Calculated properties

crystal & symmetry & system & method & harmonic mean of the directional hole effective masses [m₀] \\
\hline
Al$_2$LuLaO$_6$ & I$\bar{4}$2m & -1% uniaxial strain along [110] & r²SCAN+rVV10 & 1.106 \\